LDA gives a (001)-oriented surface of magnesium tantalum oxide (MgTa2O6) [P42/mnm, no. 136] (13.8 Å film) a conduction band minimum below the vacuum level of 5.02 eV.
GGA-PBEsol gives a (110)-oriented surface of metacinnabar (HgS) (10.4 Å film) a conduction band minimum below the vacuum level of 5.01 eV.
GGA-PBE predicts that a two-dimensional (2D) nanosheet of indium selenide (InSe) has a conduction band minimum below the vacuum level of 4.21 eV.
LDA gives a two-dimensional (2D) nanosheet of hafnium zirconium titanium sulfide (Hf2ZrTiS8) [P2/m, no. 10] (3 layers) a conduction band minimum below the vacuum level of 5.86 eV.
HSE06@PBE predicts that a (010)-oriented surface of ordered Ga0.75Al0.25As [Cm, no. 8] (10.2 Å film) has a conduction band minimum below the vacuum level of 3.97 eV.
HSE06@PBE predicts that the (001) surface of Ge [Cmcm] (6.6 Å film, hydrogen-capped) (remark: doubtful: the k-points may have missed a band edge, or a crossing of bands) has a conduction band minimum below the vacuum level of 3.46 eV.
PBE+D3(BJ) gives a two-dimensional (2D) nanosheet of In4Ga2TeSe5 [Cm, no. 8] (1 layer) a conduction band minimum below the vacuum level of 4.35 eV.
r²SCAN+D3(BJ) predicts that a two-dimensional (2D) nanosheet of bismuth telluride (Bi2Te3) [R-3m, no. 166] (1 layer) has a conduction band minimum below the vacuum level of 4.23 eV. In the lab, Bi2Te3 (R-3m) shows an electron affinity of 5.2 eV.
GGA-PBE predicts that a (11-20) film of TiO (about 8 Å thick, with Si for the outermost Ti) has a conduction band minimum below the vacuum level of 3.93 eV.
LDA gives a (010)-oriented surface of yttrium tantalum oxide (YTaO4) [P2/c, no. 13] (16.1 Å film) a conduction band minimum below the vacuum level of 3.76 eV.
HSE06@PBE predicts that a sheet of ZrMo2O8 has a conduction band minimum below the vacuum level of 4.95 eV.
GGA-PBE gives a (11-20)-oriented film of sodium bismuth sulfide (NaBiS2) (about 8 Å thick ({110} on the underlying cubic axes)) a conduction band minimum below the vacuum level of 2.94 eV.
GGA-PBE gives a (11-20)-oriented surface of barium titanium nickel antimonide (BaTiNi2Sb2) [R3m, no. 160] (6.4 Å film) a conduction band minimum below the vacuum level of 3.50 eV.
r²SCAN gives a (010)-oriented film of ZrSiN2F2 (about 7 Å thick (on the ordered crystal's own axes)) a conduction band minimum below the vacuum level of 3.00 eV.
r²SCAN+D4 predicts that a (11-20)-oriented surface of aluminum nitride (AlN) (6.3 Å film) has a conduction band minimum below the vacuum level of 2.62 eV. Experiment gives AlN (wurtzite, P63mc) an electron affinity of 1.9 eV (298 K).
HSE06@PBE predicts that a (010)-oriented surface of lithium gallium aluminum oxide (Li3Ga2AlO6) [C2/m, no. 12] (4.3 Å film) has a conduction band minimum below the vacuum level of 2.95 eV.